Calculated properties

crystal	symmetry	case	method	remark	thermodynamic transition level ε(0/-2) relative to the valence band maximum under +2% biaxial strain in the (001) plane [eV]
anatase TiO2	I41/amd	Al on Ti's site next to Y on Ti's site, in its lowest form at each charge	HSE06 hybrid DFT	an unsure charge correction; its two charges lie on unlike sites or axes; it may have changed its form; not checked against measurements	1.203